1. BiInSnTe4, freestanding sheet: r2SCAN+D3(BJ) (remark: doubtful) ionization energy 5.30 eV
2. Sc4P2Se3 [C2/m]: SevenNet-0 (machine-learned potential) bulk modulus 45 GPa
3. Mo2W3Ta2 [R-3m], biaxial ε_∥ = +1%, (0001) plane: r2SCAN lattice constant a 4.552 Å, lattice constant c 19.26 Å, density 15.93 g/cm³, mean distance to the nearest neighbour 2.724 Å, shortest distance from Ta to its first shell of neighbours 2.721 Å, longest distance from Ta to its first shell of neighbours 3.206 Å
4. Be2Hg2MgTe5 [R3m], pressure: 4 GPa: r2SCAN lattice constant a 4.240 Å, lattice constant c 106.7 Å, density 6.489 g/cm³, mean distance to the nearest neighbour 2.546 Å, shortest distance from Mg to its first shell of neighbours 2.670 Å, longest distance from Mg to its first shell of neighbours 2.719 Å
5. FeCo2B [Pnma], -0.5% biaxial strain in the (100) plane: PBEsol net magnetic moment 1.10 μB/atom
6. Pd4ZrHf2Ge2Si2 [Immm]: PET-OMat-S (machine-learned potential) shear modulus (Hill average) 71.00 GPa, Young's modulus (Hill average) 185.1 GPa, Poisson's ratio (Hill average) 0.303, longitudinal speed of sound in a polycrystal 5.073 km/s, transverse speed of sound in a polycrystal 2.696 km/s, elastic Debye temperature 351.5 K
7. Zn2Cr4CN [P-3m1]: PET-OMat-S (machine-learned potential) shear modulus (Hill average) 86.79 GPa, Young's modulus (Hill average) 215.4 GPa, elastic constant C11 244.2 GPa, elastic constant C12 52.26 GPa, elastic constant C13 104.8 GPa, elastic constant C33 241.3 GPa
8. CrMoW2N4 [P-62m]: PBEsol density of states within about 0.4 eV of the Fermi level 0.518 states/eV per atom, spin polarisation near the Fermi level 2.52 %, largest spin moment on one atom 0.195 μB, energy relative to the P-6m2 order -9.532 meV/atom